Calculated properties

MoF5* on Si-precovered Mo(110), 10.7 Si nm⁻², periodic surface cell of 1.12 square nanometres by rev-vdW-DF2 (remark: a ligand has nearly left the adsorbed molecule) → Bader charge on the adsorbate (net) -1.55 e, ΔWF on adsorption 0.32 eV, highest unscaled harmonic adsorbate frequency ω_max 669 cm-1
monoclinic HfO2 (space group P2_1/c), O-site C neighboring Hf-site Ta, minimum-energy configuration at every charge state by HSE (remark: not checked against measurements) → lowest principal value of the elastic dipole tensor for q = -1, E_F = E_VBM (positive = expansive) -1.0 eV, middle principal elastic dipole moment at charge -1, Fermi level at VBM (sign convention: positive expands the crystal) 1.1 eV, P_1 in the -1 charge state for E_F = E_v (elastic dipole principal values ordered P_1 ≥ P_2 ≥ P_3, positive for dilatation of the crystal) 4.9 eV
Ag (space group Fm-3m), under (001)[110] shear, all other stress components relaxed by r²SCAN → strain perpendicular to the slip plane at a shear strain of 1.4% 0.0 %, strain perpendicular to the slip plane at a shear strain of 3.5% 0.5 %, strain perpendicular to the slip plane at a shear strain of 7% 1.6 %, strain perpendicular to the slip plane at a shear strain of 10.5% 3.0 %
interstitial H near the interface of amorphous Al2O3 on β-Ga2O3(-201), 0.2 Å into the β-Ga2O3 from interface 1, bonded to 1 O at charge +1, bonded to 3 Al at charge -1 by TASK (remark: one site in one model; the same calculation in HSE06 missed its lab check) → effective correlation energy U for defect charge q = 0 -3.27 eV
W (space group Im-3m), free-standing 1.04 nm diameter [110] nanowire, 24 atoms per repeat by r²SCAN (remark: magnetic here, unlike the bulk, perhaps spuriously; another spin state competes; another spin state is nearly tied, and may conduct very differently) → lowest site magnetic moment (largest moment taken as positive) -0.12 Bohr magnetons, signed sum of atomic magnetic moments in the 24-atom cell 0.25 Bohr magnetons
Co(CO)3(NO)(ads) → Co(CO)2(NO)(ads) + CO(ads) on CoAl(110) (Al/Co termination, Al precoverage 14.3 nm⁻²), periodic surface cell of 0.91 square nanometres by harmonic transition-state theory on r2SCAN+rVV10//rev-vdW-DF2 (remark: the same calculation in rev-vdW-DF2 missed its lab check on clean surfaces' barriers; the surface itself rearranges; the layer rearranges into a lower form than its reference; an adsorbed state may be short-lived; only an estimate, as no saddle converged; the slab's lower magnetic state isn't used; may be too fast, as any rise to the separated fragments isn't counted) → log10 k_fwd (s⁻¹) at 200 °C 6.5, log10 k_fwd (s⁻¹) at 300 °C 7.6, log10 k_fwd (s⁻¹) at 400 °C 8.4
β-Ga2O3, O-site P, on the O site with 4 Ga neighbours at a mean 2.01 Å, and after taking an electron on the O site with 3 Ga neighbours at a mean 1.87 Å, net spin 0 μB at charge +7 and 1 μB at charge +6 by HSE (remark: it has rearranged away from the named sites; the same atoms are lower as another defect; one charge is never the lowest (negative U); an unsure charge correction; one vibration describes it poorly; such values missed their lab check) → Huang–Rhys factor for lattice relaxation after the charge-state change +6 → +7, evaluated in charge state +7 73, 1D effective phonon energy ħΩ, charge +7, +7/+6 CCD 32 meV, 1D effective phonon energy ħΩ, charge +6, +7/+6 CCD 29 meV
aqueous conversion of [Zr(C2H4NO2)(C2H5NO2)(OH)(H2O)3]²⁺ (pentagonal bipyramidal, singlet, ligand bound by 1 amine N and 2 carboxyl O, protonated at amine N) to [Zr(C2H5NO2)2(OH)2(H2O)3]²⁺ (pentagonal bipyramidal, singlet, ligand bound by 2 carboxyl O, protonated at amine N ×2), balanced by liquid water; ligand, in any protonation state: glycinate by PBE0-D3(BJ)/SMD//B3LYP-D4 with no outer waters (remark: not checked against measurements) → standard Gibbs energy change (ΔG°, 25 °C) 28.8 kJ mol⁻¹